DFT results

crystal  system  theory  remark  E_rel (reference: monoclinic film) [meV per formula unit]
antipolar orthorhombic (Pbca) ZrO2 with Si on 6.25% of the cation sites  clamped to the polar phase's (001) plane at +2% biaxial strain, in its own lowest orientation, one quasi-random Zr30Si2O64 cell  r²SCAN  not checked against measurements  110.0